First-principles data

- gaseous SiH3F⁺, doublet, in loosely held pieces, cation of: fluorosilane: ωB97X-D3(BJ) zero-point energy E_ZP 0.653 eV, minimum harmonic frequency ω_min 272 cm⁻¹, maximum harmonic wavenumber ν̃_max 3961 cm⁻¹
- gaseous In(NCO)3, name: tris(isocyanato)indium: ωB97X-D3(BJ) zero-point energy E_ZP 1.083 eV
- gaseous GaHMe, name: hydrido(methyl)gallium: ωB97X-D3(BJ) zero-point energy E_ZP 1.105 eV, minimum harmonic frequency ω_min 109 cm⁻¹, maximum harmonic wavenumber ν̃_max 3168 cm⁻¹
- gaseous CoCp(OH2)⁺, quartet, cation of: aqua(cyclopentadienyl)cobalt: ωB97X-D3(BJ) zero-point energy E_ZP 2.967 eV
- gaseous Ir(MeCp)(C2H4)⁺, doublet, cation of: (ethylene)(methylcyclopentadienyl)iridium: ωB97X-D3(BJ) zero-point energy E_ZP 4.552 eV
- gaseous La(OH)⁻, doublet, anion of: hydroxolanthanum: ωB97X-D3(BJ) zero-point energy E_ZP 0.308 eV
- gaseous RuCp(CO)2⁺, singlet, cation of: dicarbonyl(cyclopentadienyl)ruthenium: ωB97X-D3(BJ) zero-point energy E_ZP 2.810 eV
- gaseous CHF2Br⁺, doublet, cation of: bromodifluoromethane: ωB97X-D3(BJ) zero-point energy E_ZP 0.606 eV, minimum harmonic frequency ω_min 124 cm⁻¹, maximum harmonic wavenumber ν̃_max 3198 cm⁻¹
- gaseous SbHMe2, name: hydridodimethylantimony: ωB97X-D3(BJ) zero-point energy E_ZP 2.183 eV
- gaseous IrCp(PF3), name: (cyclopentadienyl)(trifluorophosphine)iridium: ωB97X-D3(BJ) (remark: a ground state's spin is unsure) zero-point energy E_ZP 2.600 eV
- gaseous GeClI2⁻, singlet, anion of: chlorodiiodogermyl radical: ωB97X-D3(BJ) zero-point energy E_ZP 0.063 eV
- gaseous CH2Ph⁻, singlet, anion of: benzyl radical: ωB97X-D3(BJ) zero-point energy E_ZP 3.086 eV
- gaseous InBr3(py)⁻, doublet, anion of: tribromo(pyridine)indium: ωB97X-D3(BJ) zero-point energy E_ZP 2.443 eV
- gaseous W(CO)(NO)⁻, singlet, anion of: carbonyl(nitrosyl)tungsten: ωB97X-D3(BJ) zero-point energy E_ZP 0.413 eV, minimum harmonic frequency ω_min 99 cm⁻¹, maximum harmonic wavenumber ν̃_max 1908 cm⁻¹
- gaseous ZrCpH3⁻, doublet, anion of: (cyclopentadienyl)trihydridozirconium: ωB97X-D3(BJ) zero-point energy E_ZP 2.674 eV
- gaseous Ta(O)Me2⁺, singlet, cation of: dimethyloxotantalum: ωB97X-D3(BJ) zero-point energy E_ZP 1.985 eV
- gaseous GeF2Br⁺, singlet, cation of: bromodifluorogermyl radical: ωB97X-D3(BJ) zero-point energy E_ZP 0.163 eV
- gaseous SiH2(SMe2)⁺, doublet, cation of: (dimethyl sulfide)dihydridosilicon: ωB97X-D3(BJ) zero-point energy E_ZP 2.564 eV
- gaseous Hf(EtCp)(NMe2)⁻, doublet, anion of: (dimethylamido)(ethylcyclopentadienyl)hafnium: ωB97X-D3(BJ) zero-point energy E_ZP 5.981 eV
- gaseous CoBr⁺, quartet, cation of: cobalt monobromide: ωB97X-D3(BJ) zero-point energy E_ZP 0.023 eV, vibrational constant ω_e 372 cm⁻¹
- gaseous Zn(OH)⁻, singlet, anion of: hydroxozinc: ωB97X-D3(BJ) zero-point energy E_ZP 0.297 eV
- gaseous SiH(NH2)3, name: triaminosilane: ωB97X-D3(BJ) zero-point energy E_ZP 2.405 eV
- gaseous BCl3(OMe2)⁺, doublet, cation of: trichloro(dimethyl ether)boron: ωB97X-D3(BJ) zero-point energy E_ZP 2.486 eV
- gaseous GeCl3(NCO), name: trichloro(isocyanato)germane: ωB97X-D3(BJ) zero-point energy E_ZP 0.500 eV, minimum harmonic frequency ω_min 14 cm⁻¹, maximum harmonic wavenumber ν̃_max 2356 cm⁻¹
- gaseous SbH2Et, name: ethyldihydridoantimony: ωB97X-D3(BJ) zero-point energy E_ZP 2.165 eV
- gaseous FeMe, name: methyliron: ωB97X-D3(BJ) zero-point energy E_ZP 0.933 eV, minimum harmonic frequency ω_min 532 cm⁻¹, maximum harmonic wavenumber ν̃_max 3142 cm⁻¹
- gaseous ReO3(OMe)⁻, doublet, anion of: methoxotrioxorhenium: ωB97X-D3(BJ) zero-point energy E_ZP 1.379 eV
- gaseous P(NH2)2⁻, singlet, anion of: diamidophosphorus: ωB97X-D3(BJ) zero-point energy E_ZP 1.414 eV, minimum harmonic frequency ω_min 278 cm⁻¹, maximum harmonic wavenumber ν̃_max 3572 cm⁻¹
- gaseous APTES, name: (3-aminopropyl)triethoxysilane: ωB97X-D3(BJ) zero-point energy E_ZP 8.974 eV
- gaseous La(CF3)2⁺, singlet, rearranged, cation of: bis(trifluoromethyl)lanthanum: ωB97X-D3(BJ) zero-point energy E_ZP 0.578 eV
- gaseous MoCl(CO)5⁺, triplet, cation of: pentacarbonylchloromolybdenum: ωB97X-D3(BJ) zero-point energy E_ZP 1.127 eV
- gaseous Ta(SH)5⁻, doublet, anion of: pentakis(sulfanyl)tantalum: ωB97X-D3(BJ) zero-point energy E_ZP 1.294 eV